Calculated properties

Crystal, Space group, Functional, Remark, Computed E_gap [eV]
L10 NiPd, -, HISS, doubtful: it relaxed to a cell whose proportions differ from the given one's by over 8%, 0.00
Al2Ga4InSb7, "R3m, no. 160", PBE0+SOC, -, 1.10